First-principles data

GaP, gallium vacancies, net charge -3 e
functional: DFT (r2SCAN)
remark: a lower structure may have been missed; this charge state may not be the stable one
distance from the vacant site to P (the 4 nearest P): 2.15 Å

zinc-blende AlP [F-43m, No. 216], aluminum vacancies, net charge -3 e
functional: hybrid DFT (HSE06)
remark: a lower structure may have been missed; this charge state may not be the stable one
distance from the vacant site to P (the 4 nearest P): 2.23 Å